{"compound": "Ca3Co3Fe2O12", "space_group": "Ia-3d", "method": "r²SCAN+U", "ρ_calc [g/cm^3]": 4.26, "energy relative to the most stable decomposition products [meV/atom]": 32}
{"compound": "CaNiScO₄", "space_group": "P2₁/c", "method": "hybrid DFT (HSE06)", "calculated smallest valence-to-conduction band separation at the same k-point [eV]": 2.83, "ρ_calc [g/cm^3]": 4.41}
{"compound": "ScPS₄", "space_group": "Pnna", "method": "hybrid DFT (HSE06)", "calculated smallest valence-to-conduction band separation at the same k-point [eV]": 3.10}
{"compound": "Hf₂SnO₆", "space_group": "Pbcn", "method": "r²SCAN+rVV10", "cell volume per atom [Å^3/atom]": 12.0}